L12 ScRh3, using the TaRh3 cell parameters by BEEF-vdW → average DOS within approximately ±0.2 eV of the Fermi level 0.878 states/eV per atom, ⟨v_F⟩ 4.093 10⁵ m/s
Ta4WRu (space group P4/mmm) by HSE06 → average DOS within approximately ±0.2 eV of the Fermi level 0.386 states/eV per atom
Cu2InSb2 (space group P-3m1), on the lattice of Zn2InSb2 by PBEsol → average DOS within approximately ±0.2 eV of the Fermi level 0.463 states/eV per atom, ħω_p (directional average) 5.718 eV, in-plane Drude plasma frequency 5.918 eV, ħω_p,c 5.294 eV, direction-averaged ρλ 12.99 10⁻¹⁶ Ω m², ρλ figure of merit for basal-plane transport 12.10 10⁻¹⁶ Ω m²
NiW3B4 (space group Cm) by HSE06 → average DOS within approximately ±0.2 eV of the Fermi level 0.245 states/eV per atom
PtPdSi (space group F-43m) by PBEsol → average DOS within approximately ±0.2 eV of the Fermi level 0.462 states/eV per atom, ⟨v_F⟩ 6.356 10⁵ m/s
SnGeIn2S5 (space group R3m) by rVV10 → average DOS within approximately ±0.2 eV of the Fermi level 0.215 states/eV per atom, polycrystalline shear modulus in the Voigt-Reuss-Hill approximation 17.07 GPa, E_VRH 44.84 GPa, elastic stiffness coefficient c11 83.88 GPa, elastic stiffness coefficient c12 41.57 GPa, elastic stiffness coefficient c13 25.01 GPa
Ti2AlN (space group P63/mmc), ε_biax = +1% in the (0001) plane, all other strains zero by LDA → average DOS within approximately ±0.2 eV of the Fermi level 0.479 states/eV per atom
PtGe (space group P213) by vdW-DF-cx → average DOS within approximately ±0.2 eV of the Fermi level 0.313 states/eV per atom
Lu2Zn2Al4SiGe (space group Amm2) by HISS → average DOS within approximately ±0.2 eV of the Fermi level 0.412 states/eV per atom
ordered Ge0.25Sn0.625Si0.125 (space group Cmm2), (001) biaxial strain, ε = -3% by MS2 → average DOS within approximately ±0.2 eV of the Fermi level 0.080 states/eV per atom
La4As3Sb (space group Cmmm) by LDA → average DOS within approximately ±0.2 eV of the Fermi level 0.129 states/eV per atom
InGaSb2 (space group R3m) by MS-PBEl → average DOS within approximately ±0.2 eV of the Fermi level 0.035 states/eV per atom
Sc2Pd2HgAu (space group Amm2) by rev-vdW-DF2 → average DOS within approximately ±0.2 eV of the Fermi level 0.456 states/eV per atom
Sc2Cu3Zn (space group P-3m1), on the lattice of Sc2Ir3Zn by HISS+SOC → average DOS within approximately ±0.2 eV of the Fermi level 0.483 states/eV per atom
MgAu2Sn (space group Fm-3m) by PBEsol → average DOS within approximately ±0.2 eV of the Fermi level 0.283 states/eV per atom, ⟨v_F⟩ 11.15 10⁵ m/s, elastic stiffness coefficient c11 93.68 GPa, elastic stiffness coefficient c12 94.16 GPa, elastic stiffness coefficient c44 12.76 GPa, ħω_p (directional average) 6.790 eV
Ti5Ta (space group P-1) by OFR2 → average DOS within approximately ±0.2 eV of the Fermi level 1.494 states/eV per atom